First-principles data

When Ni2RuPd [P4/mmm] is calculated with r2SCAN, the energy of formation is 0.10 eV per atom.
We ran r2SCAN on Al₃CuTi₂ [No. 166] and found that its field gradient Vzz (Ti) is -0.70 ×10²¹ V/m², its field gradient's asymmetry (Ti) is 0.00, its quadrupole coupling size (Ti) is 4.17 MHz, its highest NQR line (Ti) is 0.893 MHz, its field gradient Vzz (Cu) is 1.59 ×10²¹ V/m² and its field gradient's asymmetry (Cu) is 0.00.
When PbTl₂KCl₅ [No. 36] is calculated with r2SCAN+rVV10, the mean Bader charge (K) is 0.85 e, the mean Bader charge (Tl) is 0.74 e, the mean Bader charge (Pb) is 1.31 e and the mean Bader charge (Cl) is -0.73 e.
When TaSrGe₃ [No. 194] is calculated with r2SCAN, the interband ε2 (0.5 eV) is 20, the interband ε2 (0.75 eV) is 27, the interband ε2 (1 eV) is 31, the interband ε2 (1.25 eV) is 20, the interband ε2 (1.5 eV) is 23 and the interband ε2 (2 eV) is 21.
We ran r2SCAN+rVV10 on PuYTe₂ [No. 166] and found that its net moment is 1.46 μB per atom.
When RhMgBi₂O₆ [No. 14] is calculated with r2SCAN, the log moment slope with log volume is 0.06 and the hydrostatic bulk modulus is 107 GPa.
When the 99Ru Mössbauer spectrum of RuInCu₂O₆ [No. 15] is calculated with r2SCAN, the isomer shift against Ru metal (Ru) is 0.05 mm/s, the quadrupole coupling (Ru) is 0.48 mm/s, the field gradient Vzz (Ru) is 6.14 ×10²¹ V/m² and the field gradient's asymmetry (Ru) is 0.97.
When GaRhCoV [No. 216] is calculated with r2SCAN, the interband ε2 (0.5 eV) is 3.6, the interband ε2 (0.75 eV) is 31, the interband ε2 (1 eV) is 45, the interband ε2 (1.25 eV) is 27, the interband ε2 (1.5 eV) is 16 and the interband ε2 (2 eV) is 25.
We ran r2SCAN + spin-orbit coupling on AuVHf₂N [No. 123] and found that its orbital moments (spins along c, V) is -0.039 μB and its orbital moments (spins along a, V) is -0.040 μB.
We ran r2SCAN on ZrHf₃Sc₆ [No. 11] and found that its states at Fermi level with spin-orbit coupling is 1.09 per eV per atom and its cohesive energy with spin-orbit coupling is 4.71 eV/atom.
We ran r2SCAN on AgPt₆Pd [No. 38] and found that its reflectance (450 nm) is 64 %, its reflectance (550 nm) is 68 %, its reflectance (633 nm) is 73 % and its reflectance (650 nm) is 74 %.
We ran r2SCAN on SrLi₂SiS₄ [No. 121] and found that its mean electron mass is 0.46 electron masses.
We ran r2SCAN on NiCeP₂ [No. 119] and found that its mean interband ε2 from 800 to 2500 nm is 21.
We ran r2SCAN on Hf2Ti2C3 [C2/m] and found that its colour CIELAB (L*) is 71, its colour CIELAB (a*) is 0.00, its colour CIELAB (b*) is 0.00 and its colour CIELAB (C*) is 0.00.
We ran r2SCAN+rVV10 on KLiPbCl6 [P312] and found that its electron mass (in the ab plane) is 1.2 m_e and its electron mass (along c) is 1.1 m_e.
We ran r2SCAN on Tl₂ScLi [No. 123] and found that its states at the Fermi level is 0.45 per eV per atom.
We ran r2SCAN on SnPtSc [No. 189] and found that its states at the Fermi level per eV per atom of its element (Sc 3d) is 0.42, its states at the Fermi level per eV per atom of its element (Pt 5d) is 0.13, its states at the Fermi level per eV per atom of its element (Sn 5s) is 0.025 and its states at the Fermi level per eV per atom of its element (Sn 5p) is 0.23.
We ran r2SCAN on Na₃La₉O₂₇B₈ [No. 189] and found that its shear modulus is 54.5 GPa, its Young's modulus is 142 GPa, its Poisson ratio is 0.30, its density is 5.11 g/cm³, its hydrostatic bulk modulus is 116 GPa and its universal anisotropy index is 0.33.
When Cu₅Ni₅Ca₂ [No. 47] is calculated with r2SCAN, the states at the Fermi level is 0.47 per eV per atom.
When Al₄Au₃Np₂Si₂ [No. 65] is calculated with r2SCAN, the magnetisation is 0.45 T and the spin polarisation at Fermi level is 10 %.
When VNdO₃ [No. 2] is calculated with r2SCAN+U, the elastic constant (C24) is 2.9 GPa, the elastic constant (C25) is 0.7 GPa, the elastic constant (C26) is -6.7 GPa, the elastic constant (C34) is -6.0 GPa, the elastic constant (C35) is 0.4 GPa and the elastic constant (C36) is -0.2 GPa.
We ran r2SCAN on the 121Sb Mössbauer spectrum of MnCoSb [P4/nmm] and found that its isomer shift against InSb (Sb) is 1.29 mm/s, its quadrupole coupling (Sb) is 3.40 mm/s, its field gradient Vzz (Sb) is -7.75 ×10²¹ V/m² and its field gradient's asymmetry (Sb) is 0.00.
We ran r2SCAN on GaRuVTa [No. 216] and found that its mean Bader charge (Ta) is 0.80 e, its mean Bader charge (V) is 0.69 e, its mean Bader charge (Ru) is -1.36 e and its mean Bader charge (Ga) is -0.13 e.
We ran r2SCAN on Y2ScPd3 [P-3m1] and found that its volume is 20.3 Å³ per atom.